Crystal & Space group & System & Functional & E$_{vac}$ − E$_{CBM}$ [eV] \\
\hline
Ba$_{2}$Si (dibarium silicide) & #62 & (0 1 0) face, 13.2 Å thick film & HSEsol & 2.00 \\
K2CdSnS4 & C2 & (100) surface, 10.6 Å film & LDA & 3.96 \\
PoHgSe$_{2}$ & #12 & two-dimensional crystal, 2-layer stack & LDA & 4.50 \\
ScSeCl & #59 & two-dimensional crystal, 3-layer stack & LDA & 4.75 \\
ScAgSe$_{2}$(10$\bar{1}$0) surface & #164 & 13.4 Å thick film & r2SCAN & 4.48 \\
Lu$_{2}$TiO$_{5}$(0 0 1) surface & #63 & 10.3 Å thick film & HSE06 & 1.07 \\
In2GaAlTe4 & I-42m & (100) surface, 8.3 Å film & HISS & 4.87 \\
Sn$_{2}$NiF$_{6}$(10$\bar{1}$0) surface & #147 & 10.1 Å thick film & PBEsol & 4.58 \\